YGdC<sub>4</sub> (#65) was studied in MACE-MPA-0 (machine-learned potential), where its energy of mixing from YC2 and GdC2 in the I4/mmm structure equals 3.461 meV/atom.